Q: What does MACE-MPA-0 (machine-learned potential) give for SnHfGeSiO₈ in Pmmm?
A: The Debye temperature ΘD from the average sound velocity is 593.9 K.

Task: estimate the PBE result for HgCdSe₂ in P-4m2.
Answer: Debye temperature ΘD from the average sound velocity 158.0 K

Task: estimate the PBE result for Al₂Cu₂Pt in C2/m.
Answer: Debye temperature ΘD from the average sound velocity 299.4 K

Q: What does PET-OMAD-S+D3(BJ) (machine-learned potential) give for Al₃ScN₄ in Pm-3m?
A: The Debye temperature ΘD from the average sound velocity is 1092 K.

Task: estimate the MACE-MPA-0 (machine-learned potential) result for Sc₃YB₈ in P6/mmm.
Answer: Debye temperature ΘD from the average sound velocity 954.1 K

Q: What does GFN1-xTB (tight binding) give for SiGe₃ in P-4m2?
A: The Debye temperature ΘD from the average sound velocity is 337.8 K.

Q: What does rigid-ion Morse (force field) give for Sn₃TiO₈ in C222?
A: The Debye temperature ΘD from the average sound velocity is 494.9 K.

Q: What does PW91 give for CuAu-ordered AlGaAs2 in P-4m2?
A: The Debye temperature ΘD from the average sound velocity is 350.9 K.

Q: What does r2SCAN give for CdAsP in I2₁2₁2₁?
A: The Debye temperature ΘD from the average sound velocity is 256.9 K.

Task: estimate the MACE-MPA-0 (machine-learned potential) result for TiGe₂SiO₈ in Pmmn.
Answer: Debye temperature ΘD from the average sound velocity 814.6 K

Task: estimate the PET-OMat-S (machine-learned potential) result for Bi₂PbSnFe₁₂ in P-6m2.
Answer: Debye temperature ΘD from the average sound velocity 279.6 K

Q: What does PBE give for Hf₃ZrO₈ in C222?
A: The Debye temperature ΘD from the average sound velocity is 351.0 K.